## [Sc(C6H4O2)2(H2O)2]⁻(aq), distorted octahedral, singlet, ligand bound by 4 phenolic O; ligand, in any protonation state: catecholate
ωB97M-V/SMD//B3LYP-D4 with no outer waters results
q_IAO(Sc): 1.36 e
mean intrinsic atomic orbital charge per catecholate ligand: -1.34 e
IAO group charge averaged over the water ligands: 0.16 e
most positive H atomic charge (IAO): 0.435 e